| Compound | Space group | Case | Method | Remark | Result |
|---|---|---|---|---|---|
| HfZrSi2O8 | C222 | - | r2SCAN | doubtful | hole conductivity effective mass (directional harmonic mean) 4.153 m_e |
| pyrite-type RuS₂ | Pa3̄ | -4.5% uniaxial strain along [111] | PBE | - | hole conductivity effective mass (directional harmonic mean) 1.014 m_e; strain energy Es 24.03 meV atom⁻¹; stress along the uniaxial loading direction (positive for tension) -11.09 GPa |
| Y₂GeSiO₇ | Cm | - | LDA | doubtful | hole conductivity effective mass (directional harmonic mean) 2.964 m_e |
| TaLaPb₂O₆ | Amm2 | - | PBE | doubtful | hole conductivity effective mass (directional harmonic mean) 1.009 m_e |